Calculated properties

Task: estimate the r2SCAN result for Sc2Zn3Ge3 (space group Pmmm).
Answer: unscreened plasma energy of free electrons 5.65 eV, least unscreened plasma energy over polarisations 5.49 eV, lowest plasmon 15.71 eV, plasmonic quality −ε1/ε2 at 633 nm 0.29, sunlight absorbed by an opaque piece 31 % and daylight through a 10 nm film 15 %

Q: What does r2SCAN give for L21 GeNi₂Zn?
A: The unscreened plasma energy of free electrons is 6.96 eV, the lowest plasmon is 19.20 eV, the sunlight absorbed by an opaque piece is 41 %, the daylight through a 10 nm film is 34 % and the mean interband ε2 from 800 to 2500 nm is 3.9.

Q: What does r2SCAN give for VSi2 (space group Fddd)?
A: The unscreened plasma energy of free electrons is 3.17 eV, the least unscreened plasma energy over polarisations is 3.00 eV, the lowest plasmon is 21.07 eV, the sunlight absorbed by an opaque piece is 51 %, the daylight through a 10 nm film is 21 % and the width of hyperbolic range is 0.00 eV.
Experimentally, VSi2 (P6222) has a plasma energy of 2.7 eV (optical).

Q: What does r2SCAN give for Bi₂Pd₃Sr (space group C2/m, #12)?
A: The unscreened plasma energy of free electrons is 3.81 eV, the least unscreened plasma energy over polarisations is 2.91 eV, the lowest plasmon is 11.04 eV, the plasmonic quality −ε1/ε2 at 633 nm is 0.11, the sunlight absorbed by an opaque piece is 44 % and the daylight through a 10 nm film is 33 %.